First-principles data

r2SCAN predicts that V_O–V_O in α-quartz SiO2 (total magnetization (μB): 1 for q = +3, 0 for q = +2, metastable minimum for q = +2) (remark: one charge is never the lowest (negative U); an unsure charge correction; such values missed their lab check) has a reorganization energy in charge state +3, from the optimized geometry of charge state +2 of 1.77 eV and a reorganization energy in charge state +2, from the optimized geometry of charge state +3 of 2.67 eV.